First-principles data

LAK on r²SCAN geometries gives an O atom (neighbours Ga at 1.92 Å (which has 4 O), Ga at 1.94 Å (4 O), Ga at 2.02 Å (4 O), Zn at 2.05 Å (4 O); 3.96 Å from the defect) at an O vacancy (charge +2; the missing O was bonded to 2 Ga and 1 Zn; nearest metals Ga at 2.0 Å, Ga at 2.1 Å, Zn at 2.5 Å, Ga at 3.3 Å and Ga at 3.4 Å) in amorphous Ga-Zn mixed oxide with a molar Ga-to-Zn ratio of 1:1 (remark: such values missed their lab check; a learned potential made the glass) a ¹⁷O NMR quadrupolar coupling parameter C_Q of -3.06 MHz and a quadrupole asymmetry parameter η of 0.17.

HSE06 at r²SCAN's lattice gives Mg on Si's site next to a vacancy of C in 4H-SiC (space group P63mc) (4H polytype, charge -1, Cs symmetry, local vibrational mode: the highest of 3, mostly of atoms other than the defect's Mg, in a phonon gap) (remark: its lab check passed, but had no case like this) a vibrational frequency in the harmonic approximation of 704 cm-1.

LC-ωPBE-D3(BJ)/SMD//B3LYP-D4 gives the breaking of the Si-N bond by H₂PO₄⁻(aq) in SiN_x modeled as the cluster SiH(OH)₂-NHSiH₃ (with 3 extra explicit water molecules and 1 M etchant, via an associative route other than the lowest route identified) (remark: this method missed its lab check; rough, as a constrained structure stands in for a saddle; ωB97M-V's Si-N barriers are far below those from measured etch rates) an overall free-energy barrier ΔG‡ (25 °C, largest climb from the reactants or any earlier minimum) of 61.1 kJ/mol.

HSE06 predicts that a complex of a lithium interstitial defect and nitrogen at the oxygen position (Liᵢ–N(O)) in α-quartz silica (space group #154) (ground-state configuration in each charge state) (remark: not checked against measurements) has a V_rel (q = +1, EF = VBM) of 7.8 Å³ and a charge-state +1 relaxation volume, Fermi level pinned to the conduction band edge of 24.7 Å³.

one-shot HSE06 on r²SCAN+rVV10 orbitals and geometries predicts that a Pca2_1 HfO₂ (011) slab in vacuum (12 cation layers) (P ∥ c, OH⁻(ads) on the P+ face and H⁺(ads) on the P− face, 1 of each per 37 Å² cell) (remark: not checked against measurements; the bare film is only metastable; sensitive to the arrangement of H) has a shift in bulk-based ionization potential from the bare-slab value (averaged over both surfaces) of 0.40 eV.

harmonic transition-state theory on rev-vdW-DF2 gives SiH₃N(CH₃)₂* dissociation to SiH₂N(CH₃)₂* and H* on the Co/Si-terminated CoSi(100) surface with 13.7 preadsorbed Si atoms per nm² (1.17 nm² surface supercell) (remark: this method missed its lab check on clean surfaces' barriers; may be too fast, as any rise to the separated fragments isn't counted) a base-10 logarithm of the forward reaction rate constant in s⁻¹ at 200 °C of 4.9, a base-10 logarithm of the forward reaction rate constant in s⁻¹ at 300 °C of 6.2, a base-10 logarithm of the forward reaction rate constant in s⁻¹ at 400 °C of 7.1 and a log₁₀ of the surface reaction probability per collision from the gas phase at 300 °C of -3.9.

r2SCAN gives a free-standing 1.13 nm thick (110) film of MoSi2 (space group I4/mmm) (5 atomic layers, with 5.6 Cl atoms/nm² adsorbed in an ordered layer on the top face, 300 K, current along [1-1-1]) (remark: not checked against measurements) a ballistic conductance per unit width of 5.50 G₀/nm, a G_ballistic/A of 0.376 ×10¹⁵ S/m², a ballistic conductance per unit area relative to bulk of 2.78, a (σ/τ)/(σ/τ)_bulk at equal constant τ of 1.70 and a G_bal/G_bal,clean along the same crystal direction of 1.20.

ωB97M-V/C-PCM//B3LYP-D4 predicts that the aqueous cleavage of the Mo-N bond of MoO2(OH)-NHMoO2OH (a cluster model of the oxidised surface of a nitride of Mo) by HCl (3 further explicit waters, etchant at 1 mol/L, its parts already together, a path on which the metal first binds the new group) (remark: this method missed its lab check; the change with temperature is unreliable; the metal has fewer neighbors than in many solids, so may react far more easily than its film; the metal may hold too few waters; ωB97M-V's barriers on metals are below measured ones; forms with a further bridge, which can be much lower, were left out) has a log10 of the reaction rate per bond in 1/s from the Eyring equation at 80 °C with the preassociated etchant complex at 1 M of 7.6.

r2SCAN predicts that the P21/c monoclinic phase of Hf₀.₇₅Zr₀.₂₅O₂ with Al dopants at 6.25% of cation sites and charge-neutralizing O vacancies at 1.56% of sites (stress-free, Hf₂₃Zr₇Al₂O₆₃ SQS supercell, one configuration) (remark: not checked against measurements) has a shortest pseudocubic lattice parameter of 5.121 Å, a length of the middle pseudocubic axis of 5.148 Å and a length of the longest pseudocubic cell edge of 5.306 Å.

RPBE//rev-vdW-DF2 predicts that the ALD surface step NH₃* + F* → NH₂* + HF* on Ir(211) with 12.8 nm⁻² of preadsorbed F (1.09 nm² surface supercell) (remark: not checked against measurements; the layer rearranges into a higher form than its reference, and a lower one may exist; an adsorbed state may be short-lived) has a reaction energy E_rxn, non-interacting separate adsorbates of 1.30 eV.

r²SCAN+rVV10//rev-vdW-DF2 gives the reaction 9/4 Pt(s) + O3(g) → 3/4 Pt3O4(s) (remark: not checked against measurements) a reaction energy from total electronic energies of -4.86 eV, a reaction free energy at 200 °C with each gas at 1 bar of -3.79 eV, a reaction free energy at 300 °C with each gas at 1 bar of -3.58 eV and a reaction free energy at 400 °C with each gas at 1 bar of -3.38 eV.

HSE06 predicts that near-interface Ga_As in an Al₂O₃/GaAs(001) stack with an As-terminated GaAs surface (9.4 Å into the GaAs from interface 2, the lower As-terminated (001) face of GaAs against Al2O3, at a site bonded to 4 Ga) (remark: one site in one model; not converged with the cell's size; this method missed its lab check) has a -1/-2 CTL referenced to the VBM of amorphous Al₂O₃ of 4.44 eV and an E_CBM(a-Al₂O₃) − ε(-1/-2) of 1.00 eV.